First-principles data

Crystal	Space group	System	Theory	Remark	Result
gaseous Al(AsH3)	-	name: (arsine)aluminium	binary-encounter-Bethe (BEB) theory on G0W0 levels//ωB97X-D3(BJ)	not checked against measurements	Maxwellian electron-impact ionization rate coefficient at T_e = 2 eV 3.1e-15 m³/s; Maxwellian electron-impact ionization rate coefficient at T_e = 3 eV 1.2e-14 m³/s; Maxwellian electron-impact ionization rate coefficient at T_e = 5 eV 4e-14 m³/s; Maxwellian electron-impact ionization rate coefficient at T_e = 10 eV 1.3e-13 m³/s
Al-substituting Ti at the [001] symmetric tilt Σ5 (210) grain boundary in CsCl-type NiAl	-	substituting for Al 2.1 Å from the boundary plane, one solute atom per 0.73 nm²	DFT (r2SCAN)	not checked against measurements	E_seg vs. substitutional solute in bulk NiAl (E_seg < 0: segregation favored) -0.17 eV
hydroxylated m-HfO2(001) surface with 7.6 nm⁻² of bridging OH	-	reaction O-H* + O-SiH(NMe2)2* → (O)2SiH(NMe2)* + HNMe2 (later ligand exchange; following O-H* + SiH(NMe2)3 → O-SiH(NMe2)2* + HNMe2; the grafted Si is bonded to one O of the surface), 1.06 nm² cell	RPBE//r2SCAN+rVV10	not checked against measurements	E(separated products) − E(initial state) 0.13 eV; ΔE_rxn,sep at the best site found -0.91 eV
alpha-quartz SiO2	P3_221	silicon-site boron complexed with the sodium interstitial, charge +1, spin 1/2, about C1 symmetry, nucleus: O with 1 B at 1.36 Å and 1 Si at 1.61 Å, 2.8 Å from the atom with the most spin	DD-PBE0 on HSE06 geometries	not fully relaxed	Fermi contact hyperfine coupling a_iso of ¹⁷O -2.94 MHz; axial component of the ¹⁷O hyperfine tensor, (A∥ − A_iso)/2 -2.62 MHz; e²qQ/h for ¹⁷O -6.43 MHz; spin-up minus spin-down electron count in the atom's Voronoi cell 0.012 electrons
amorphous In-Zn oxide (In:Zn = 1:2)	-	O atom (bonded to 1 In and 3 Zn at 1.96 to 2.18 Å), defect-free, quenched sample 5	r2SCAN with semicore states	such values missed their lab check; a learned potential made the glass	electric quadrupole coupling constant C_Q of the O-17 nucleus 3.11 MHz
pristine AlN(10-10)	-	F atom (bonded to Al of the surface; the lower in binding energy of 2 such) of reacted MoF6 (split into F4Mo (on Al and N) and 2 × F (on Al)), coverage 1.08 per nm²	HSE06 ΔSCF on r2SCAN+rVV10 geometries	not checked against measurements; other products may be lower	F 1s core-electron binding energy shift (ΔCEBE) relative to F bound to Mo in an isolated MoF6 molecule -4.93 eV
alpha-Al2O3	R-3c	aluminum-site lead, in its lowest form at each charge	DFT (r2SCAN)	not checked against measurements	(1+/0) level relative to the valence band maximum 3.29 eV; ∂(ε(+1/0) − E_VBM)/∂P 17 meV/GPa; linear pressure coefficient of E_CBM − ε(+1/0) 33 meV/GPa
reaction Co(EtCp)2* + O* → Co(EtCp)* + cyclo[C(CH2CH3)(O)CHCHCHCH]* on Co(0001)	-	-	RPBE//rev-vdW-DF2	this method puts whole depositions too far uphill	reaction energy relative to isolated adsorbed species, without coadsorbate interactions 0.16 eV
wurtzite GaN	P6_3mc	gallium-site calcium complexed with gallium-site tin, charge +1, spin 1/2, about C1 symmetry, nucleus: Ga with 4 N at 1.92 to 1.96 Å, 1.96 Å from the atom with the most spin	PBEsol on HSE06 geometries	the isotropic part lacks core polarization	A_iso(⁶⁹Ga) -58.0 MHz; Ga-69 dipolar hyperfine constant A_dip (A∥ = A_iso + 2A_dip) 2.49 MHz
an N dangling bond (backed by two Si) near the interface of Si4O5N2 on Si(001)	-	3.7 Å into the amorphous Si4O5N2 from interface 2, total charge +1, reaction: N-H → bare N + H on a nearby anion	HISS + transition-state theory with a kT/h prefactor	one path at one site in one model; the products have a lower arrangement; a carrier stays in the bands, so the reacting atoms have another charge; not checked against measurements	log10 k_r (s⁻¹, ZPE-corrected, T = 125 °C) 8.8; log10 k_r (s⁻¹, ZPE-corrected, T = 400 °C) 10.7
rutile TiO2	P4_2/mnm	titanium-site tungsten, net spin 0 μB at charge +2 and 1 μB at charge +1	hybrid DFT (HSE06)	depends on the cell's size; from an extrapolated curve; such barriers missed their lab check, and real ones can be far lower	classical barrier for electron capture at charge state +2 (configuration-coordinate diagram) 0.10 eV; Marcus barrier for electron capture in charge state +2 0.10 eV
HfB2	P6/mmm	Mn migration by the vacancy mechanism, on Hf's site, paired with a vacancy of Hf	RPBE on r2SCAN geometries	not checked against measurements; may not be converged with the cell's size	solute–vacancy binding energy (positive = attractive) -0.11 eV
HfSiO4	I41/amd	F on O's site next to interstitial H, charge +1, spin 1/2, about C1 symmetry, nucleus: O with 1 Si at 1.64 Å and 2 Hf at 2.14 to 2.27 Å, 2.19 Å from the atom with the most spin	DD-PBE0 on HSE06 geometries	this charge is never the stable one; the sign means little, as η is near 1	e²qQ/h for ¹⁷O -3.05 MHz
am-Ga2O3	-	Ga atom (bonded to 4 O at 1.80 to 1.86 Å), defect-free, quenched sample 8	r2SCAN with semicore states	such values missed their lab check; a learned potential made the glass	⁷¹Ga quadrupole coupling constant (C_Q) -21.6 MHz
SiH4 adsorbed on Si-terminated TaSi2(10-12) precovered with 9.2 Cl per nm²	-	1.53 nm² cell	RPBE//rev-vdW-DF2	the same calculation in rev-vdW-DF2 missed its lab check on clean surfaces; the surface itself rearranges; an adsorbed state may be short-lived; the layer has a lower arrangement that the search missed; may include a further rebuilding of the surface; the layer is metastable; the clean surface was searched harder than the layer; it binds differently on the clean surface	adsorption energy relative to that on the clean surface (positive = destabilized) 0.29 eV
conversion of H2O2 and Sn(OH)(OSnOH) to Sn(OH)(OOH) and Sn(OH)2 in an aqueous medium	-	undissociated molecules at 1 mol/L in pure water, no explicit solvent	ωB97M-V/SMD//B3LYP-D4	checked against only a few measurements	change in Gibbs energy on reaction at 25 °C -3.2 kJ/mol; reaction electronic energy 5.8 kJ/mol